{"formula": "gas-phase ion-pair formation e⁻ + MnMe(CO)4 → MnMe(CO)3⁻ + CO⁺ + e⁻", "xc": "ωB97M-V//ωB97X-D3(BJ)", "remark": "not checked against measurements; the double hybrid and the other functionals disagree", "thermochemical threshold Eth(0 K) [eV]": 13.94}
{"formula": "the gas-phase dissociative electron attachment e⁻ + RhOBr → RhBr + O⁻", "xc": "CCSD(T)//ωB97X-D3(BJ)", "remark": "not checked against measurements; some of this molecule's thresholds have a large triples correction", "thermochemical threshold Eth(0 K) [eV]": 2.52}
{"formula": "dissociative ionization of gaseous CHF2I into CHF2 + I⁺ + 2 e⁻ by electron impact", "xc": "CCSD(T)//ωB97X-D3(BJ)", "thermochemical threshold Eth(0 K) [eV]": 12.45}
{"formula": "gas-phase ion-pair formation e⁻ + Me2O → CH2OMe⁺ + H⁻ + e⁻", "case": "parent molecule: dimethyl ether", "xc": "ωB97M-V//ωB97X-D3(BJ)", "remark": "not checked against measurements", "thermochemical threshold Eth(0 K) [eV]": 10.22}
{"formula": "SiH2(NSi2H6)⁺ formation from gas-phase SiH3(NSi2H6) (e⁻ + SiH3(NSi2H6) → SiH2(NSi2H6)⁺ + H + 2e⁻)", "xc": "r2SCAN-D4//ωB97X-D3(BJ)", "remark": "not checked against measurements", "thermochemical threshold Eth(0 K) [eV]": 10.46}
{"formula": "gas-phase dissociative electron attachment e⁻ + MgCl(OSiMe3) → MgCl⁻ + OSiMe3", "xc": "r2SCAN-D4//ωB97X-D3(BJ)", "remark": "not checked against measurements", "thermochemical threshold Eth(0 K) [eV]": 3.30}
{"formula": "gas-phase dissociative electron attachment e⁻ + Ru(EtCp)(CO) → Ru(CO)⁻ + EtCp", "xc": "ωB97M-V//ωB97X-D3(BJ)", "remark": "not checked against measurements", "thermochemical threshold Eth(0 K) [eV]": 2.67}
{"formula": "gas-phase dissociative electron attachment e⁻ + SiMe2Cl → SiMeCl + CH3⁻", "xc": "r2SCAN-D4//ωB97X-D3(BJ)", "remark": "not checked against measurements", "thermochemical threshold Eth(0 K) [eV]": 2.64}
{"formula": "gas-phase ion-pair formation e⁻ + SeMeCl → SeCl⁻ + CH3⁺ + e⁻", "xc": "B2GP-PLYP-D3(BJ)//ωB97X-D3(BJ)", "remark": "not checked against measurements", "thermochemical threshold Eth(0 K) [eV]": 9.93}
{"formula": "gas-phase ion-pair dissociation e⁻ + FeCl(CO)4 → Fe(CO)4⁺ + Cl⁻ + e⁻", "xc": "PBE0-D3(BJ)//ωB97X-D3(BJ)", "remark": "not checked against measurements; a ground state's spin is unsure", "thermochemical threshold Eth(0 K) [eV]": 6.84}
{"formula": "gas-phase dissociative ionization e⁻ + P(vinyl) → P + C2H3⁺ + 2 e⁻", "xc": "ωB97M-V//ωB97X-D3(BJ)", "remark": "not checked against measurements", "thermochemical threshold Eth(0 K) [eV]": 12.22}
{"formula": "gas-phase ion-pair formation e⁻ + GaHEt → GaEt⁺ + H⁻ + e⁻", "xc": "CCSD(T)//ωB97X-D3(BJ)", "remark": "not checked against measurements", "thermochemical threshold Eth(0 K) [eV]": 8.37}